r²SCAN+rVV10 predicts that a Ti atom (in I3Ti; bonded to 3 I, and to Cl of the surface) of reacted TiI4 (split into ClI3Ti (with Cl from the slab, with no bond to the surface) and I (on Si)) on Cl-terminated Si(100)-(2×1) (one Cl per dimer atom) (coverage 0.85 per nm²) (remark: other products may be lower) has a shortest bond length Ti-I of 2.54 Å, a longest bond length Ti-I of 2.55 Å, a bond length Ti-Cl (to the surface) of 2.18 Å and a height above the adsorbate-free surface's top heavy atom of 3.9 Å.